Crystal  Space group  Method  Remark  Highest optical phonon frequency at Γ [cm⁻¹]
Au2ZnSiS4  Pmn21  DFT (r2SCAN)  without LO-TO splitting  515